Within r2SCAN meta-GGA, As1 Cs1 O3 [Cmc21] is found to have a formation enthalpy of -1.67 eV/atom. Within r²SCAN+D4, Mo1 S6 W2 [Cm] is found to have a formation enthalpy of -0.95 eV/atom. MgAlTe2I [P3m1] was studied in r²SCAN+rVV10, where its formation enthalpy equals -0.83 eV/atom. Fe2 Ir1 Mn1 Si2 [P-3m1] was studied in GGA-PBE, where its formation enthalpy equals -0.44 eV/atom. I1 In1 Li1 [I4/mmm] was studied in r²SCAN+rVV10, where its formation enthalpy equals -0.85 eV/atom. LiYNi2As2 [P-3m1] was studied in r2SCAN meta-GGA, where its formation enthalpy equals -0.88 eV/atom. Within r2SCAN meta-GGA, B2 C1 Th1 [Pmma] is found to have a formation enthalpy of -0.58 eV/atom. AlB2-type NbB2 [P6/mmm] was studied in r²SCAN+rVV10, where its formation enthalpy equals -0.77 eV/atom. As measured, NbB2 (P6/mmm) has a formation enthalpy of -60 kcal/mol, or -0.867 eV/atom (298 K). Within r2SCAN meta-GGA, Be2 F3 O3 V1 [P21] is found to have a formation enthalpy of -3.03 eV/atom. Within r²SCAN+rVV10, Ca4 N2 Na1 Tl1 [P-6m2] is found to have a formation enthalpy of -0.75 eV/atom. Cs4(N3)(OCN)3 [Pm] was studied in r²SCAN+rVV10, where its formation enthalpy equals -0.91 eV/atom. Within r²SCAN+rVV10, SnCl2·H2O [P212121] is found to have a formation enthalpy of -1.14 eV/atom. Within r2SCAN meta-GGA, Cu1 H1 Li1 Pd2 [P3m1] is found to have a formation enthalpy of -0.21 eV/atom. Ba3 Ca1 Mo1 O7 [P21/m] was studied in r2SCAN meta-GGA, where its formation enthalpy equals -2.92 eV/atom. Cu2MoS4 [P-42m] was studied in r²SCAN+rVV10, where its formation enthalpy equals -0.52 eV/atom. Within r2SCAN meta-GGA, B1 Na3 Pt2 [P4/mbm] is found to have a formation enthalpy of -0.26 eV/atom. Within r2SCAN meta-GGA, F1 O2 Rb1 Se1 [Pc] is found to have a formation enthalpy of -1.65 eV/atom. B3 Cd1 Hf1 Mg1 [P-3m1] was studied in r2SCAN meta-GGA, where its formation enthalpy equals -0.57 eV/atom. WBeB [I41md] was studied in r2SCAN meta-GGA, where its formation enthalpy equals -0.25 eV/atom. Rb2LiVO4 [Pc] was studied in r²SCAN+rVV10, where its formation enthalpy equals -2.44 eV/atom. Within r2SCAN meta-GGA, Ba1 O5 Pd1 Y2 [P4/mbm] is found to have a formation enthalpy of -2.96 eV/atom. Ba1 Br2 I1 [C2/m] was studied in r²SCAN+rVV10, where its formation enthalpy equals -1.85 eV/atom. Within r2SCAN meta-GGA, Sc2TiPt3 [Cmmm] is found to have a formation enthalpy of -1.17 eV/atom. Within r2SCAN meta-GGA, Cs1 F6 Sb1 [R-3] is found to have a formation enthalpy of -2.80 eV/atom. F1 Rb3 Te1 [Pm-3m] was studied in r2SCAN meta-GGA, where its formation enthalpy equals -1.91 eV/atom. La2 Rh2 Yb1 [Cmmm] was studied in r2SCAN meta-GGA, where its formation enthalpy equals -0.62 eV/atom. RbNaMg2F6 [P4mm] was studied in PBE0, where its formation enthalpy equals -3.36 eV/atom. Within HSE06 hybrid DFT, ordered LiMg0.5Zn0.5Sb [Pmc21] is found to have a formation enthalpy of -0.51 eV/atom. Be1 Na2 Si1 Te4 [I-42m] was studied in r²SCAN+rVV10, where its formation enthalpy equals -0.57 eV/atom. Ba6AgInN2 [Cm] was studied in r2SCAN meta-GGA, where its formation enthalpy equals -0.52 eV/atom. Within r2SCAN meta-GGA, Cs1 O9 W3 [P6/mmm] is found to have a formation enthalpy of -2.40 eV/atom. Within r2SCAN meta-GGA, Ac2 Ge2 O9 Ti1 [I222] is found to have a formation enthalpy of -2.85 eV/atom.